Calculated properties

Within rev-vdW-DF2//r2SCAN+rVV10, hydroxylated monoclinic HfO2(-111), with 2.3 terminal OH and 2.3 bridging OH per nm², after replacing 0.8 OH per nm² by F (1.31 nm² cell) is found to have a modification-induced vacuum level shift, measured against the potential deep inside the slab of -0.04 eV. A Zn atom (with a share of the trapped electrons; neighbours O at 1.96, 2.05 and 2.18 Å; nearest metal Zn at 2.57 Å; 1.5 Å from the defect) at an O vacancy (charge 0; the missing O was bonded to 1 In and 3 Zn; nearest metals Zn at 1.5 Å, Zn at 1.7 Å, In at 1.9 Å, Zn at 2.5 Å and Zn at 3.6 Å) in amorphous In-Ga-Zn oxide (In:Ga:Zn = 1:1:4) was studied in HSE06 ΔSCF on r2SCAN geometries (remark: not checked against measurements; a learned potential made the glass), where its Zn 2p core-level binding energy shift relative to the Zn average in the defect-free film equals 0.05 eV. Within r²SCAN, a Ga atom (bonded to 4 O; 3.02 Å from the defect) at interstitial H (charge +1; as a hydroxyl; nearest metals In at 2.5 Å, Zn at 2.6 Å, In at 2.6 Å, Zn at 2.7 Å and Ga at 2.9 Å) in InGaZnO4 (amorphous, low density, 5.53 g/cm³) (remark: such values missed their lab check; a learned potential made the glass; includes a lasting rearrangement of the glass) is found to have a ⁷¹Ga NMR quadrupolar coupling parameter C_Q of 19.6 MHz and a η (EFG) of 0.63. Within LAK on r2SCAN geometries, bulk InAs (F-43m) in which 1.56% of the arsenic sites are occupied by selenium (impurity density 2.8×10²⁰ cm⁻³) (periodically repeated neutral impurity, at the pure host's r2SCAN+rVV10 lattice constants, SOC not included) (remark: the same calculation in HSE06 missed its lab check; the sampled k-points may miss some valleys) is found to have an EF relative to the VB edge of 1.648 eV, an increase in the optical absorption threshold energy of 1.140 eV, a m*e,opt of 0.246 m_e and a Drude plasma frequency of 1.25 eV. silver monoxide (space group P42/mmc) (after r2SCAN structural relaxation) was studied in LAK, where its ballistic conductance per unit area across the (001) plane equals 0.505 ×10¹⁵ S/m², its ballistic conductance per unit area across the (100) plane equals 0.340 ×10¹⁵ S/m², its ballistic conductance per unit area across the (110) plane equals 0.354 ×10¹⁵ S/m², its ballistic conductance per unit area across the (101) plane equals 0.419 ×10¹⁵ S/m² and its ballistic conductance per unit area across the (111) plane equals 0.401 ×10¹⁵ S/m². Within rev-vdW-DF2 on r2SCAN+rVV10 geometries, the reaction Si-C + NH3 → Si-NH2 + H-C of one molecule with one Si-C bond in organosilicate glass (SiCOH) with 25% of the bridging O atoms replaced by CH2 (Si32C16O48H32 supercell) (one representative site, d(Si–C) = 1.87 Å, attacked Si bound to 2 O + 2 C, leaving C to 2 H + 2 Si, ∠Si–C–X = 108°, 108°, 120°) (remark: barely checked against measurements; the glass is a bond-switching model; probably about 0.2 eV too low, to judge by coupled cluster on molecules) is found to have an energy of the activated complex relative to the free gas and the bare glass of 2.19 eV and a barrier height from the molecule's lowest-energy configuration adjacent to the bond of 2.35 eV. Within rev-vdW-DF2, the adsorption system BOC(CH3)(CHC(CH3)(O)) on iridium (211) (remark: this method missed its lab check) is found to have a formation energy relative to BH3(g), H2O(g), CH4(g) and H2(g) of 0.79 eV. Within r2SCAN on HSE06 geometries, the B vacancy in h-boron nitride (at the measured lattice, charge -2, spin 1/2, about Cs symmetry, nucleus: B with 3 N at 1.39 to 1.47 Å, 1.39 Å from the atom with the most spin, mean of 2 alike) (remark: in a test radical the isotropic part was over 25% off the all-electron value) is found to have an isotropic ¹¹B hyperfine coupling constant of -11.0 MHz and an A_dip(¹¹B) (A∥ = A_iso + 2A_dip) of 3.31 MHz. the reaction HfFCl(g) + e⁻ → HfF⁻(g) + Cl(g) was studied in B2GP-PLYP-D3(BJ)//ωB97X-D3(BJ) (remark: not checked against measurements), where its 0 K thermochemical limit for the reaction equals 5.02 eV. The etch step (*O)2Si(CH3)2 + HF(g) + H2O(g) → (*O)SiF(CH3)2 + *OH + H2O(g) (HF breaking the Si-O back bond, with H2O as the proton's relay) on SiO2 (amorphous, Si-CH3 coverage 4.1 nm⁻²) (cleavage of the 1.65 Å bond of the Si initially coordinated by O at 1.64 and 1.65 Å and C at 1.84 and 1.85 Å, cell area 1.45 nm²) was studied in RPBE//r2SCAN+rVV10 (remark: not checked against measurements; may include the release of crowding strain; one patch of a glass that a learned potential made; one site of one small amorphous model), where its ΔE_rxn with reactants and products at infinite separation equals -0.46 eV and its energy change on forming the adsorbed products from the separated reactants equals -0.30 eV. solid Fe(C6H5O)(C5H5) (C6H5O has SMILES [O-]C=C1C=CC=C1) (molecular lattice, space group P212121, primitive-cell Z = 4) was studied in r2SCAN+rVV10//rev-vdW-DF2 (remark: the same calculation in rev-vdW-DF2 missed its lab check on differences between like compounds), where its energy of sublimation in the static-lattice approximation equals 105.2 kJ mol⁻¹ and its ΔH_subl at T = 298 K equals 99.0 kJ mol⁻¹. A vacancy of Zn in wurtzite ZnO (space group P63mc) (charge +1, spin 3/2, about C3v symmetry, nucleus: Zn with 4 O at 1.94 to 2.00 Å, 2.0 Å from the atom with the most spin, mean of 6 alike) was studied in PBEsol on HSE06 geometries (remark: the isotropic part lacks core polarization), where its a_iso(⁶⁷Zn) equals -5.46 MHz and its Zn-67 anisotropic HFCC A_dip (A∥ = A_iso + 2A_dip) equals -0.55 MHz. a free-standing Hf0.5Zr0.5O2 slab (parent phase: polar orthorhombic Pca21, orientation: (001), cation layers: 4) (polar along c, Hf and Zr ordered in alternate layers, positive face carrying 1 extra OH⁻ and negative face 1 extra H⁺ per 26 Å²) was studied in r2SCAN+rVV10 (remark: not checked against measurements), where its avg. bond length (cation layer no. 1 from the +P surface) equals 2.085 Å, its avg. bond length (cation layer no. 2 from the +P surface) equals 2.142 Å, its avg. bond length (cation layer no. 3 from the +P surface) equals 2.138 Å and its avg. bond length (cation layer no. 4 from the +P surface) equals 2.100 Å. silicon-doped HfO2, monoclinic P21/c polymorph, 6.25% cation-site doping (epitaxially strained to the (001) plane of the polar phase at -3% biaxial strain, in its own lowest-energy orientation, single Hf30Si2O64 SQS) was studied in r2SCAN+rVV10, where its ECN of Si equals 5.5, its mean bond distance of Si to its bonded neighbours equals 1.813 Å, its ECN of Hf equals 6.4, its mean bond distance of Hf to its bonded neighbours equals 2.097 Å, its ECN of O equals 3.2 and its mean bond distance of O to its bonded neighbours equals 2.067 Å. the gas-phase dissociation InH(OMe)2 → In(OMe)2 + H was studied in CCSD(T)//ωB97X-D3(BJ) (remark: not checked against measurements), where its bond dissociation energy at 0 K equals 2.92 eV. The Ge-N pair (Ge_In–N_O) in c-indium sesquioxide (charge 0, on the In site with 6 O at 2.18 Å, atom: N with 1 Ge at 1.92 Å and 3 In at 2.15 to 2.20 Å, part of the defect) was studied in HSE06 ΔSCF on r2SCAN geometries (remark: such values missed their lab check), where its N 1s XPS chemical shift vs. N on the O site (q = -1) equals 0.74 eV. An O atom (bonded to 2 In and 1 Ga; 3.37 Å from the defect) at interstitial H (charge -1; as a hydroxyl; nearest metals Ga at 2.4 Å, In at 2.5 Å, Ga at 3.0 Å, In at 3.3 Å and Ga at 3.3 Å) in amorphous In-Ga-Zn oxide (In:Ga:Zn = 1:2:1) was studied in HSE06 on r2SCAN geometries (remark: such values missed their lab check; a learned potential made the glass; metals trap two of the electrons, and in HSE06 such forms are almost never as stable as charge +1; includes a lasting rearrangement of the glass), where its ¹⁷O quadrupole coupling C_Q (eQV_zz/h) equals 5.73 MHz. Within ωB97M-V//ωB97X-D3(BJ), gaseous ReF6 (name: rhenium hexafluoride) (remark: not checked against measurements) is found to have an IP_vert of 11.55 eV, an IP_ad of 11.23 eV, a vertical electron affinity of 4.09 eV, an EA_ad of 4.49 eV and an anion vertical electron detachment energy (VEDE) of 5.04 eV. the process TeOF4(g) + e⁻ → TeOF3(g) + F⁺(g) + 2e⁻ was studied in B2GP-PLYP-D3(BJ)//ωB97X-D3(BJ) (remark: not checked against measurements), where its 0 K thermochemical limit for the reaction equals 20.53 eV. an isolated Tc⁰–Ta⁰ atom pair (state: lowest found, energy reference: free atoms) was studied in scalar-relativistic ωB97M-V (remark: not checked against measurements), where its E_int at R = 0.35 Å equals 10470.4 eV, its E_int at R = 0.4 Å equals 7165.0 eV, its E_int at R = 0.45 Å equals 5003.4 eV, its E_int at R = 0.5 Å equals 3512.6 eV, its E_int at R = 0.6 Å equals 1852.5 eV and its E_int at R = 0.7 Å equals 1051.1 eV. Within CCSD(T)//ωB97X-D3(BJ), the gas-phase dissociative electron attachment e⁻ + AlMe(iBu) → AlMe + iBu⁻ (remark: not checked against measurements) is found to have a 0 K thermochemical limit for the reaction of 1.56 eV. beta-Ga2O3 (C2/m) containing 1.6×10²¹ tungsten atoms per cubic centimeter in place of 4.17% of its gallium atoms (periodic array of neutral dopants, site beside 6 O, at the undoped r2SCAN lattice, site symmetry m) was studied in r²SCAN (remark: not checked against measurements; dopant states pin the Fermi level, so the carrier count is an estimate), where its spin–orbit coupling (SOC) contribution to the Fermi level position above the conduction band bottom for rigid-band filling of the pure host to the same electron density equals 0.000 eV. Within r2SCAN+rVV10, 2,2,6,6-tetramethyl-3,5-heptanedione (enol) adsorbed on amorphous Al2O3 with 7.2 OH per nm² (coverage 0.45 per nm², intact) (remark: not checked against measurements; one small patch, and a learned potential made the glass; the surface is metastable, as it has a lower form) is found to have a ΔE_ads (negative means binding) of -1.48 eV. The reaction N-H* + Si3H8 → N-SiH2(SiH3)* + SiH4 on amorphous Si2N2O substrate exposing 1.7 NH2, 3.4 OH and 3.4 NH sites per square nanometer (lateral cell area 1.18 nm², under 10 Pa of gas) was studied in transition-state theory on ωB97M-V//r2SCAN+rVV10 (remark: r2SCAN+rVV10 missed its lab check on sticking probabilities; its edge-sharing tetrahedra may be unusually reactive; one patch of a glass that a learned potential made; the slab has a lower form; with estimated vibrations), where its lg(r_net / s⁻¹) per site, competing pathways excluded, T = 150 °C equals -14.7, its lg(r_net / s⁻¹) per site, competing pathways excluded, T = 250 °C equals -12.2, its lg(r_net / s⁻¹) per site, competing pathways excluded, T = 350 °C equals -10.4 and its lg(r_net / s⁻¹) per site, competing pathways excluded, T = 450 °C equals -9.1. Within ωB97M-V//PBE0-D3(BJ) in PySCF, the gas-phase reaction CH3CH2CH2N(CH3)CH3 → HN(CH3)2 + CH3CHCH2 (remark: this method missed its lab check on main-group barriers) is found to have an enthalpy of activation at 298 K for a single step of 281.4 kJ mol⁻¹. Within DD-RSH-CAM, C in an interstitial position in sellaite (magnesium difluoride) is found to have a closest carbon–fluorine distance, charge state +4 of 1.28 Å, a closest carbon–fluorine distance, charge state +2 of 1.36 Å, a closest carbon–fluorine distance, charge state 0 of 1.31 Å, a closest carbon–fluorine distance, charge state -1 of 1.48 Å and a closest carbon–magnesium distance, charge state -4 of 2.03 Å. Within ωB97M-V without VV10//ωB97X-D3(BJ), gaseous ZnMe(SH) (name: methyl(sulfanyl)zinc) is found to have a molecular dipole moment of 1.77 D. a Pt vacancy in a stack of monoclinic HfO2(010) between Pt(111) electrodes (in the electrode's outer plane at interface 1, at a site bonded to 1 O + 9 Pt, 9.4×10¹³ per cm²) was studied in r²SCAN (remark: one site in one model; not checked against measurements), where its formation energy at the electrode's Fermi level (against fcc Pt) equals 1.18 eV. an isolated Li⁰–Kr⁰ atom pair (lowest state found, impact parameter b = 0, vs. Ecm) was studied in scalar-relativistic CCSD(T) (remark: not checked against measurements), where its classical turning point at 1 eV equals 1.954 Å, its classical turning point at 3 eV equals 1.659 Å, its classical turning point at 10 eV equals 1.342 Å, its classical turning point at 30 eV equals 1.038 Å, its classical turning point at 100 eV equals 0.709 Å and its classical turning point at 300 eV equals 0.4883 Å. Within r2SCAN+rVV10, monoclinic P21/c ZrO2 co-doped with In (6.25%) and Nb (6.25%) on the cation sublattice (fully relaxed, single Zr28In2Nb2O64 SQS) is found to have an ECN of In of 6.5, a mean bond distance of In to its bonded neighbours of 2.192 Å, an ECN of Zr of 6.7, a mean bond distance of Zr to its bonded neighbours of 2.141 Å, an ECN of Nb of 6.5 and a mean bond distance of Nb to its bonded neighbours of 2.045 Å. 1,5-cyclooctadiene adsorbed on bare Cu(111) (1.14 intact molecules per nm²) was studied in r2SCAN+rVV10, where its closest nonbonded contact between adsorbate H and surface Cu equals 2.38 Å. Within RPBE//r2SCAN+rVV10, the ligand transfer F* + AlCl(CH3)2 → Cl* + AlF(CH3)2, which hands Cl to a top Ga atom (originally bonded to 3 F and 2 O; already with 1 Cl in place of as many F) on fluorinated β-Ga2O3(010), with 11.6 F per nm² (1.37 nm² cell) (remark: not checked against measurements; other bonds change too; the ligand ends on another atom; the surface is metastable, as it has a lower form) is found to have a ΔE (separated reactants → separated products) of -0.40 eV and a product desorption energy of 0.27 eV.